Simulation summary

compound, case, theory, remark, "ΔE_seg (bulk Rh substitutional reference, negative = exothermic segregation) [eV]"
Cu at the Σ5 (310)[001] symmetric tilt grain boundary in fcc Rh, "substituting for Rh 2.3 Å from the boundary plane, one solute atom per 0.91 nm²", r²SCAN, this method missed its lab check, -0.04